Computed values

At the r²SCAN level, CuAl3 [#12] shows a bulk modulus K of 105 GPa.
At the PBEsol level, KCdSb [#129] (+3% (001) biaxial strain) shows a lowest zone-centre optic mode frequency (negative when imaginary) of 40.73 cm⁻¹.